When amorphous Hf68Ba19Al13 oxynitride with 31% N is calculated with r²SCAN+rVV10 (remark: a learned potential made the glass), the electronic dielectric constant is 4.57 and the ε<sub>s</sub> is 17.3. We ran r²SCAN+rVV10 on a-Hf<sub>24.5</sub>Ba<sub>13.2</sub>O<sub>62.3</sub> (remark: a learned potential made the glass) and found that its electronic dielectric constant is 3.87 and its ε<sub>s</sub> is 17.7.